| crystal | symmetry | system | functional | thermoelectric power (TEP) at 900 K with doping of 1e+18 per cubic centimetre [μV/K] | thermoelectric power (TEP) at 900 K with doping of 1e+19 per cubic centimetre [μV/K] | thermoelectric power (TEP) at 900 K with doping of 1e+20 per cubic centimetre [μV/K] |
|---|---|---|---|---|---|---|
| HoBi$_2$O$_4$Br | P4/mmm | electrons | HSE06 hybrid DFT | -473 | -278 | -112 |